First-principles data

We ran GGA-PBEsol on ruthenium diselenide (RuSe2) [P42/mnm] and found that its density ρ is 7.236 g/cm^3, its mean nearest-neighbour distance is 2.425 Å, its lattice parameter a is 5.575 Å, its unit-cell parameter c is 3.825 Å and its average nearest-neighbor distance at the 3-coordinate Se site is 2.436 Å. In the lab, RuSe2 (pyrite, Pa-3) shows a density of 8.25 g/cm³. We ran GGA-PBEsol on Al2AsSb [P-4m2] (+3% biaxial strain in the (001) plane) and found that its calculated smallest direct gap is 0.474 eV. When Co3NbRu2 [P3m1] is calculated with MACE-MPA-0 (machine-learned potential), the minimum optical phonon frequency ω_min at the Γ point (imaginary modes negative) is 60.79 cm-1. When O5Rb2Sn2 [P4/mmm] is calculated with GGA-PBE (remark: without LO-TO splitting), the top zone-centre optical mode is 652 cm-1.